Computed values

According to r2SCAN meta-GGA, the (001) surface of Y3Cu4Si4 in Immm has a surface energy of 1.67 J/m².
According to r2SCAN+rVV10 with HSE06 band edges, monolayer platinum diselenide stacked on monolayer indium monoselenide (remark: this method failed a lab check: barrier for holes) has a valence band discontinuity ΔEv (positive if higher in InSe) of -0.606 eV.
According to r2SCAN+rVV10 with HSE06 band edges, Cmcm AgCuS(010) on Pm-3m RbGeI3(110) has a valence band discontinuity ΔEv (positive if higher in AgCuS) of -0.000832 eV and a conduction band discontinuity ΔEc (positive if higher in AgCuS) of 0.770 eV.
At the r2SCAN+rVV10 level, the monoclinic titanium monoxide (201)/tetragonal bismuth oxytelluride (103) interface shows a shortest interfacial contact distance of 1.93 Å and an interfacial dipole energy of -1.38 eV.
At the r2SCAN with hybrid band edges level, the 4H-SiC–Ti0.7Sr0.3O1.7 interface (remark: a learned potential made the glass) shows a VBO (hole barrier) of 2.23 eV.
At the r2SCAN+rVV10 level, the orthorhombic Te2SO7(010)/tetragonal thorium oxytelluride (001) interface shows a work of separation per unit area of 0.138 J/m², a shortest interfacial contact distance of 3.03 Å and an interfacial dipole energy of -0.472 eV.
According to r2SCAN+rVV10, the hexagonal tantalum disulfide (0001)/cuprite cuprous oxide (111) interface (remark: this method failed a lab check: work of separation) has a work of separation per unit area of 0.889 J/m².
According to r2SCAN+rVV10 with HSE06 band edges, hexagonal YGa2(11-20)/cubic carbon(110) (remark: this method failed a lab check: a barrier's change between two metals on one substrate) has an n-type Schottky barrier of 4.32 eV and a p-type Schottky barrier of 0.983 eV.
At the r2SCAN meta-GGA level, Co21Ga2B6 in Fm-3m shows a misfit strain for the best simple symmetry-preserving match to MgAl2O4(001) of 10 %.
According to r2SCAN+rVV10, the rhombohedral RbYS2(11-20)/hexagonal cadmium selenide (11-20) interface has a work of separation per unit area of 0.630 J/m², a shortest interfacial contact distance of 2.54 Å and an interfacial dipole energy of -1.33 eV.
At the r2SCAN+rVV10 with HSE06 band edges level, orthorhombic zinc monoantimonide (100) on a cubic boron nitride (100) substrate shows a valence band discontinuity ΔEv (positive if higher in ZnSb) of 2.04 eV and a conduction band discontinuity ΔEc (positive if higher in ZnSb) of -3.09 eV.
According to r2SCAN+rVV10, Cmcm ZrSi2(010) on P63mc BeO(10-10) has a shortest interfacial contact distance of 2.41 Å and an interfacial dipole energy of 0.168 eV.
According to r2SCAN+rVV10, the fcc platinum(100)/rhombohedral NaRhO2(10-14) interface has a shortest interfacial contact distance of 2.12 Å and an interfacial dipole energy of 1.97 eV.
According to r2SCAN+rVV10, monolayer scandium oxybromide stacked on monolayer germanium monosulfide has an interlayer binding energy per unit area of 11.9 meV/Å^2, an interlayer distance d of 3.43 Å and an interface dipole potential step of -0.137 eV.
According to r2SCAN+rVV10, Pm-3m HoMg(110) on R-3m BaGeF6(11-20) (remark: this method failed a lab check: work of separation) has a work of separation per unit area of 2.17 J/m².
According to r2SCAN+rVV10 with HSE06 band edges, monoclinic CuAl(001)/cubic rubidium germanium iodide (100), lattice match 3 (remark: this method failed a lab check: a barrier's change between two metals on one substrate) has an n-type Schottky barrier of 0.624 eV and a p-type Schottky barrier of -0.266 eV.
According to r2SCAN+rVV10, Fm-3m Pd(110) on Pm-3m SrTiO3(110), fit 2 has a shortest interfacial contact distance of 1.98 Å and an interfacial dipole energy of 0.342 eV.
According to r2SCAN+rVV10 with HSE06 band edges, orthorhombic AuSn4(010)/orthorhombic bismuth trifluoride (010) (remark: this method failed a lab check: a barrier's change between two metals on one substrate) has a p-type Schottky barrier of 4.66 eV.
According to r2SCAN+rVV10 with HSE06 band edges, cubic zinc sulfide (110) on a half-Heusler lithium zinc nitride (110) substrate has a valence band discontinuity ΔEv (positive if higher in ZnS) of -1.77 eV and a conduction band discontinuity ΔEc (positive if higher in ZnS) of -0.263 eV.
At the r2SCAN with HSE06 band edges level, chromium on a zinc selenide (110) substrate (remark: this method failed a lab check: a barrier's change between two contacts on one III–V crystal; this method failed a lab check: a barrier's change between two nitrides or other such compounds on Si or Ge) shows an n-type Schottky barrier of 0.856 eV and a p-type Schottky barrier of 1.43 eV. In experiments on Cr on ZnSe, the Schottky barrier for electrons is 1.26 eV (Cr/Au contact, vapour-phase-grown ZnSe).
According to r2SCAN+rVV10, iridium(111)/barium tungstate (101) (remark: this method failed a lab check: a work of adhesion's change between two substrates) has an interface separation energy of 0.610 J/m², a work of adhesion (capped at twice the metal surface energy) of 0.609 J/m² and a contact angle θ of 142 deg.
At the r2SCAN+rVV10 level, MoS2 on WSe2 shows an interlayer binding energy per unit area of 17.7 meV/Å^2, an interlayer distance d of 3.48 Å and an interface dipole potential step of 0.0521 eV.
According to r2SCAN+rVV10, P63/mmc Ti(0001) on R-3m PtCoO2(0001), fit 3 has a work of separation per unit area of 8.67 J/m², a shortest interfacial contact distance of 2.64 Å and a work function of Ti minus that of PtCoO2 of -0.376 eV.
According to r2SCAN+rVV10 with HSE06 band edges, monolayer tin selenide stacked on monolayer lead iodide (remark: this method failed a lab check: barrier for holes) has a valence band discontinuity ΔEv (positive if higher in PbI2) of -2.11 eV.
At the r2SCAN+rVV10 level, 1T''-NbTe2 shows a r2SCAN+rVV10 work of adhesion to MgO(001) of 0.35 J/m² and a r2SCAN+rVV10 interface energy with MgO(001) of 1.15 J/m².
At the r2SCAN+rVV10 level, P63/mmc CuAlO2(10-10) on Fm-3m CaSe(100) shows a work of separation per unit area of 0.469 J/m², a shortest interfacial contact distance of 2.48 Å and an interfacial dipole energy of 0.0669 eV.
According to r2SCAN+rVV10, the tetragonal magnesium fluoride (110)/orthorhombic zinc orthostannate (001) [spinel (100)] interface has a work of separation per unit area of 0.619 J/m², a shortest interfacial contact distance of 2.03 Å and an interfacial dipole energy of 1.72 eV.
At the r2SCAN+rVV10 level, P-62m Pd2Si(10-10) on P63/mmc Ru(0001), fit 2 shows a work of separation per unit area of 3.95 J/m², a shortest interfacial contact distance of 2.45 Å and a work function of Pd2Si minus that of Ru of -0.365 eV.
According to r2SCAN+rVV10 with HSE06 band edges, rhombohedral MgPdF6(0001) on a cubic silicon(111) substrate has a valence band discontinuity ΔEv (positive if higher in MgPdF6) of -3.02 eV and a conduction band discontinuity ΔEc (positive if higher in MgPdF6) of 0.104 eV.
According to r2SCAN+rVV10, the L10 NbIr(110)/fcc copper(100) interface has a work of separation per unit area of 3.98 J/m², a shortest interfacial contact distance of 2.49 Å and a work function of NbIr minus that of Cu of 0.0709 eV.
According to r2SCAN+rVV10, KRe2O4F7 in bilayer form (remark: this method failed a lab check: normal stiffness) has an out-of-plane interlayer force constant per unit area of 64.3 GPa/nm.
According to r2SCAN+rVV10 with HSE06 band edges, hexagonal palladium monotelluride (10-10)/monoclinic lanthanum disilicate (001) (remark: this method failed a lab check: a barrier's change between two metals on one substrate) has an n-type Schottky barrier of 3.76 eV and a p-type Schottky barrier of 3.19 eV.